Simulation summary

crystal & case & method & remark & result \\
\hline
Si(OEt)4 adsorbed on Ru(0001), with a full layer of H in fcc hollows & coverage 0.99 per nm², intact & rev-vdW-DF2 & not checked against measurements & adsorption energy (negative if bound) -0.83 eV \\
Hf(OiPr)4 adsorbed on TiN(111), with a full layer of O in the places of the next N & coverage 0.68 per nm², intact & r2SCAN+rVV10 & not checked against measurements; an idealized termination; counts from the monomer, though the vapour can be largely dimers; at best metastable, as a reacted form is lower in r2SCAN+rVV10; a bond of the surface opens & adsorption energy (negative if bound) -2.08 eV \\
MoOF₄_ads on molybdenum (111) & - & RPBE//rev-vdW-DF2 & the same calculation in rev-vdW-DF2 missed its lab check; some starts fell apart, so it may be short-lived & adsorption energy E_ads (negative = bound) -3.18 eV; formation energy w.r.t. Mo(s) + HF(g) + H₂O(g) + H₂(g) -4.45 eV \\
pyridine adsorbed on Si(111), with one CH3 on each top Si atom & non-dissociative adsorption, θ = 0.87 nm⁻² & RPBE-D3//r2SCAN+rVV10 & not checked against measurements & adsorption energy (negative if bound) -0.31 eV \\
atomic F adsorbed on hydroxylated wurtzite ZnO(0001), with 5.6 bridging OH per nm² & areal density of adsorbates: 0.92 nm⁻² & RPBE-D3//r2SCAN+rVV10 & not checked against measurements; a self-trapped state could be lower; the gap nearly closes, so it's sensitive to the cell and method; the slab has an unscreened polarization field & adsorption energy (negative if bound) -2.95 eV; binding energy relative to ½ F₂ (negative = more stable than ½ F₂) -1.97 eV \\
acetic acid adsorbed on hydroxylated α-Al2O3(0001), with 15.3 bridging OH per nm² & non-dissociative adsorption, θ = 0.73 nm⁻² & rev-vdW-DF2//r2SCAN+rVV10 & not checked against measurements & adsorption energy (negative if bound) -0.97 eV \\
CH₃CCH/RuAl(100) (Al-terminated) & - & rev-vdW-DF2 & this method missed its lab check; the program warned about an electronic state & adsorption energy E_ads (negative = bound) -1.65 eV; ΔEf [CH₄(g)/H₂(g) reference] 3.18 eV \\
AlMe adsorbed on α-cristobalite SiO2(101) with 4.9 single silanols per nm² & non-dissociative adsorption, θ = 0.61 nm⁻² & r2SCAN+rVV10 & this method missed its lab check & adsorption energy (negative if bound) -0.89 eV \\
N₂ adsorbed on the Si-terminated HfSi(210) surface (b < c < a) & - & r2SCAN+rVV10//rev-vdW-DF2 & the same calculation in rev-vdW-DF2 missed its lab check & adsorption energy E_ads (negative = bound) -0.74 eV; ΔEf [NH₃(g)/H₂(g) reference] 1.24 eV \\
HfBr₄ adsorbate on a hydroxylated TiO₂(001) anatase surface with a terminal OH coverage of 4.7 per nm² & non-dissociative adsorption, θ = 0.78 nm⁻² & HSE06-D3//r2SCAN+rVV10 & not checked against measurements; distant slab atoms move, so it may depend on the cell's size; the real surface's reconstruction is left out & adsorption energy (negative if bound) -2.05 eV \\
HNMe2 adsorbed on amorphous HfO2 with 6.7 OH per nm² & non-dissociative adsorption, θ = 0.84 nm⁻² & RPA+rSE@PBEsol//r2SCAN+rVV10 & not checked against measurements; one small patch, and a learned potential made the glass & adsorption energy (negative if bound) -1.39 eV \\
HexSH adsorbed on bare monoclinic WO3(001) & coverage 0.92 per nm², intact & HSE06-D3//r2SCAN+rVV10 & not checked against measurements & adsorption energy (negative if bound) -1.50 eV \\
benzene adsorbed on bare Ge(100), with buckled dimers (p(2×2)) & non-dissociative adsorption, θ = 0.78 nm⁻² & HSE06-D3//r2SCAN+rVV10 & the same calculation in r2SCAN+rVV10 missed its lab check & adsorption energy (negative if bound) -0.84 eV \\
CH₂NH adsorbed on the Si-terminated TiSi(210) surface (b < c < a) & - & optB88-vdW//rev-vdW-DF2 & the same calculation in rev-vdW-DF2 missed its lab check & adsorption energy E_ads (negative = bound) -1.60 eV; formation energy referenced to gas-phase CH₄, NH₃ and H₂ 0.74 eV \\
atomic Cl adsorbed on Ni/Si-terminated NiSi(111) precovered with 3.5 Cl per nm² & 1.16 nm² cell & rev-vdW-DF2 & this method missed its lab check on clean surfaces & adsorption energy E_ads (negative = bound) -3.32 eV; change in adsorption energy relative to the clean surface (positive = weaker binding) 0.51 eV \\
CH₃ adsorbed on Rh(111) with a precoverage of 4.0 CHC nm⁻² & 1.01 nm² surface supercell & RPBE//rev-vdW-DF2 & the same calculation in rev-vdW-DF2 missed its lab check on clean surfaces; the surface itself rearranges; the layer rearranges into a lower form than its reference & adsorption energy E_ads (negative = bound) -1.31 eV; change in adsorption energy relative to the clean surface (positive = weaker binding) 0.10 eV \\